[rVV10] C14H10 in P21, at 3 GPa (remark: doubtful: the cell isn't fully relaxed): computed direct gap Eg,dir = 2.464 eV
[HLE16] Ba2PbTe3 in P-3m1, +2% biaxial strain in (0001), no Poisson relaxation: computed direct gap Eg,dir = 2.368 eV
[r2SCAN+D3(BJ)] C17H22B10 in P-1 (remark: doubtful: the cell isn't fully relaxed): computed direct gap Eg,dir = 2.211 eV
[HSE] Li2RbSeTeTl in Pm, +3% biaxial strain in (001), no Poisson relaxation: computed direct gap Eg,dir = 2.265 eV
[HSE06+D3(BJ)] Mo2O8Zr in P-3m1: computed direct gap Eg,dir = 4.816 eV
[PBEsol+D3(BJ)] HgInPS in R3m (remark: doubtful: the gap is so narrow that the bands may be crossed or inverted): computed direct gap Eg,dir = 0.087 eV
[vdW-DF2] ordered InSe1.25S0.75 in Cm, ordered, space group Cm, 44% unlike pairs (remark: doubtful: the gap is so narrow that the bands may be crossed or inverted): computed direct gap Eg,dir = 0.134 eV
[r²SCAN] Pb3S2Sn3Te4 in Pm, -0.5% axial strain in the [100] direction: computed direct gap Eg,dir = 0.255 eV
[LDA] I2Zn in R-3m: computed direct gap Eg,dir = 1.876 eV; vs experiment: I2Zn (I41/acd): band gap = 4.75 eV
[SCAN+rVV10] SrMg2Sb2O8 in R-3: computed direct gap Eg,dir = 2.671 eV
[r²SCAN] Cd3Pb4S3Se4 in R3m: computed direct gap Eg,dir = 1.053 eV
[r2SCAN+D3(BJ)] HgO in P3221, +1% axial strain in the [11-20] direction: computed direct gap Eg,dir = 1.552 eV